Calculations on a (11-20)-oriented surface of ordered Sn$_{0.25}$Si$_{0.75}$C [P3m1] (8.0 Å film) with DFT (PBE) yield an E$_{vac}$ − E$_{CBM}$ of 4.36 eV.